Computed values

At the r²SCAN+rVV10 level, the CoAl(110) [Pm-3m]/TiCoSb(110) [F-43m] interface (remark: this method failed a lab check: work of separation) shows a work per unit area to separate the interface into two free surfaces of 4.19 J/m².